Simulation summary

At the HISS level, interstitial H near the Si0.5Ge0.5/Si(001) interface, with the Si0.5Ge0.5 pseudomorphic (site 1.4 Å into the Si0.5Ge0.5 layer from interface 1, +1 charge state bonded to 1 Ge + 1 Si, -1 charge state bonded to 1 Si) (remark: one site in one model; a metastable level in HSE06; its depth differs with its charge; the same calculation in HSE06 missed its lab check) shows a +1/0 CTL relative to the Si0.5Ge0.5 VBM of 0.69 eV.

At the HISS level, interstitial H near the interface of SiO2 on Si0.5Ge0.5(001) strained to Si (2.1 Å into the Si0.5Ge0.5 from interface 1, bonded to 2 Si at charge +1, bonded to 1 Si at charge -1) (remark: one site in one model; its depth differs with its charge; the same calculation in HSE06 missed its lab check) shows a +1/-1 CTL relative to the Si0.5Ge0.5 VBM of 0.52 eV.